monolayer CuInP2S6 in the CuInP2S6-type structure, at -1% biaxial strain, uniform polarization reversal at fixed lattice, starting with the dipole pointing up, s is the path length over all atoms
functional: r2SCAN+rVV10
remark: not checked against measurements
electrostatic potential step at s = 0.27 Å (vacuum above minus below): 0.42 V
electrostatic potential step at s = 0.55 Å (vacuum above minus below): 0.34 V
electrostatic potential step at s = 0.85 Å (vacuum above minus below): 0.24 V
electrostatic potential step at s = 1.17 Å (vacuum above minus below): 0.13 V
electrostatic potential step at s = 1.42 Å (vacuum above minus below): 0.05 V
electrostatic potential step at s = 1.72 Å (vacuum above minus below): 0.00 V